Simulation summary

amorphous SiO2 surface bearing 4.1 OH groups per nm², reaction O-H* + HfCp(OMe)3 → O-Hf(C5H5)(OMe)2* + MeOH (HfCp(OMe)3 = (cyclopentadienyl)trimethoxohafnium) at a full inhibitor layer of bis(dimethylamino)dimethylsilane (bound by SiMe2(NMe2)2 + H* → SiC4H12N* + C2H7N; 2.1 per nm²), less one molecule per cell,, 1.45 nm² cell by r2SCAN+rVV10 (remark: one patch of a glass that a learned potential made; the reference layer relaxed to a lower form; the slab has a lower form) → reacting H-O distance at the transition state (shorter of two) 1.15 Å, reacting H-O distance at the transition state (longer of two) 1.26 Å, reacting Hf-O distance at the transition state (shorter of two) 2.12 Å, reacting Hf-O distance at the transition state (longer of two) 2.33 Å
hydroxylated m-ZrO2(-111) with 4.5 bridging OH/nm², tricarbonyl(trimethylenemethane)ruthenium adsorbed on a full inhibitor layer of butanethiol (bound by BuSH + OH* → C4H9S* + H2O; 3.0 per nm²), 1.33 nm² cell by r2SCAN+rVV10 → shortest distance from the molecule's O to the surface's Zr 2.81 Å, height of the precursor's Ru above the undisturbed layer's top heavy atom -1.8 Å, net Bader charge of the adsorbed molecule -0.05 e
Ni_6/m-HfO2(-111) (clean surface), lowest form found, unreacted with the surface by r2SCAN+rVV10 (remark: this method missed its lab check) → energy per atom relative to the bulk metal 1.47 eV, binding energy per atom against free atoms (positive if bound) 3.38 eV, energy to split into adsorbed clusters of 4 and 2 atoms 1.73 eV, energy to split into adsorbed clusters of 3 and 3 atoms 1.91 eV
molecular O2 at an interstitial site in a-Ga-Zn-O (Ga:Zn atomic ratio 1:5), at a site beside a void where it rests at charge 0 as a triplet O2 molecule, with O bonded to Zn at 2.49 Å, and O bonded to no metal, Fermi level at the conduction band minimum, against O2 gas by DD-PBE0 (remark: a learned potential made the glass; not checked against measurements, and a related check on crystals missed; without dispersion; one site in one model) → formation energy (charge 0) 0.48 eV, formation energy (charge -1) -0.54 eV, formation energy (charge -2) -1.47 eV